Simulation summary

We ran PBE0-D3(BJ) on gaseous [Sb(OEt)3]2 and found that its total dipole moment is 1.24 D, its ε_HOMO is -7.02 eV, its theoretical ΔE_HOMO-LUMO is 6.47 eV, its ZPVE is 1111.7 kJ/mol, its S°(298 K) is 790 J/(mol K) and its strongest infrared absorption peak, harmonic wavenumber is 512 cm⁻¹.

We ran ωB97M-V without VV10//ωB97X-D3(BJ) on gaseous GeMeI (name: iodo(methyl)germanium) and found that its total dipole moment is 2.31 D.

When gaseous Co(MeCp)(cod) (cod: 1,5-cyclooctadiene) is calculated with PBE0-D3(BJ), the total dipole moment is 0.40 D, the ε_HOMO is -5.42 eV, the theoretical ΔE_HOMO-LUMO is 5.16 eV, the ZPVE is 777.5 kJ/mol, the S°(298 K) is 473 J/(mol K) and the strongest infrared absorption peak, harmonic wavenumber is 3004 cm⁻¹.

We ran ωB97M-V without VV10//ωB97X-D3(BJ) on gaseous TaEtCl2 (name: dichloro(ethyl)tantalum) (remark: a ground state's spin is unsure) and found that its total dipole moment is 0.87 D.

When gaseous SnH2F2 (name: difluorodihydridotin) is calculated with ωB97M-V without VV10//ωB97X-D3(BJ), the total dipole moment is 3.47 D.

When gaseous AlH(iPr) (name: hydrido(isopropyl)aluminium) is calculated with ωB97M-V without VV10//ωB97X-D3(BJ), the total dipole moment is 0.86 D.

When the B–Zr pair (neutral atoms, isolated) (lowest electronic state found, positive if the Zr end is positive) is calculated with scalar-relativistic r2SCAN, the dipole moment at R = 0.4 Å is 0.89 D, the dipole moment at R = 0.45 Å is 1.12 D, the dipole moment at R = 0.5 Å is 1.42 D, the dipole moment at R = 0.6 Å is 2.11 D, the dipole moment at R = 0.7 Å is 2.85 D and the dipole moment at R = 0.8 Å is 3.51 D.

When gaseous YCl3(OH2) is calculated with PBE0-D3(BJ), the total dipole moment is 4.71 D, the ε_HOMO is -8.69 eV, the theoretical ΔE_HOMO-LUMO is 6.96 eV, the ZPVE is 72.7 kJ/mol, the S°(298 K) is 410 J/(mol K) and the strongest infrared absorption peak, harmonic wavenumber is 398 cm⁻¹.

We ran PBE0-D3(BJ) on gaseous P(SH)3 and found that its total dipole moment is 1.60 D, its ε_HOMO is -6.78 eV, its theoretical ΔE_HOMO-LUMO is 5.93 eV, its ZPVE is 78.7 kJ/mol, its S°(298 K) is 350 J/(mol K) and its strongest infrared absorption peak, harmonic wavenumber is 492 cm⁻¹.

We ran ωB97M-V without VV10//ωB97X-D3(BJ) on gaseous Al(OEt) (name: ethoxoaluminium) and found that its total dipole moment is 0.93 D.

When gaseous WOCl4(AsH3) is calculated with PBE0-D3(BJ), the total dipole moment is 3.32 D, the ε_HOMO is -8.45 eV, the theoretical ΔE_HOMO-LUMO is 3.85 eV, the ZPVE is 86.0 kJ/mol, the S°(298 K) is 460 J/(mol K) and the strongest infrared absorption peak, harmonic wavenumber is 370 cm⁻¹.

When gaseous GeCl2(OiPr)2 is calculated with PBE0-D3(BJ), the total dipole moment is 2.46 D, the ε_HOMO is -8.43 eV, the theoretical ΔE_HOMO-LUMO is 7.32 eV, the ZPVE is 525.4 kJ/mol, the S°(298 K) is 527 J/(mol K) and the strongest infrared absorption peak, harmonic wavenumber is 1003 cm⁻¹.

When gaseous Co(SiH3)(CO)4 is calculated with PBE0-D3(BJ), the total dipole moment is 0.40 D, the ε_HOMO is -7.75 eV, the theoretical ΔE_HOMO-LUMO is 6.48 eV, the ZPVE is 157.3 kJ/mol, the S°(298 K) is 446 J/(mol K) and the strongest infrared absorption peak, harmonic wavenumber is 2119 cm⁻¹.

When the C–As pair (neutral atoms, isolated) (lowest electronic state found, positive if the As end is positive) is calculated with scalar-relativistic r2SCAN, the dipole moment at R = 1.5 Å is 1.18 D.

When the B–Au pair (neutral atoms, isolated) (lowest electronic state found, positive if the Au end is positive) is calculated with scalar-relativistic r2SCAN, the dipole moment at R = 0.5 Å is -0.92 D, the dipole moment at R = 0.6 Å is -0.98 D, the dipole moment at R = 0.7 Å is -3.35 D, the dipole moment at R = 0.8 Å is -2.03 D, the dipole moment at R = 0.9 Å is -1.20 D and the dipole moment at R = 1 Å is -0.55 D.

We ran rev-vdW-DF2 on gaseous Mo(iPr-guan)(C3H7N)Cl3 (C3H7N has SMILES CC(C)[N-2]) (from the crystal with space group P-1, 2 formula units per primitive cell, hypothetical packing copied from the W analogue, an ordered model of a disordered crystal) and found that its total dipole moment is 6.93 D, its mean bond length ⟨d(Mo–Cl)⟩ is 2.370 Å and its mean bond length ⟨d(Mo–N)⟩ is 2.013 Å.